DFT results

| Crystal | Symmetry | System | Functional | Remark | Lattice thermal conductivity at 300 K (free paths limited by boundaries to 20 nm) [W/(m K)] | Lattice thermal conductivity at 300 K (free paths limited by boundaries to 100 nm) [W/(m K)] | Lattice thermal conductivity at 300 K (free paths limited by boundaries to 1000 nm) [W/(m K)] |
|---|---|---|---|---|---|---|---|
| 3C-SiC | F-43m | In on C's site, charge +2, 3 unpaired electrons, no free-carrier scattering, 1e20 defects/cm³ | PBEsol (partly with r2SCAN force constants) + T-matrix and Boltzmann transport | the same calculation in r2SCAN missed its lab check on dopants that give free carriers; the defect's scattering is probably a little low; leaves out scattering by the defect's spin or reorientation; may not be converged in the phonon mesh; from a small supercell, whose images affect the defect strongly | 27.7 | 59.2 | 97.3 |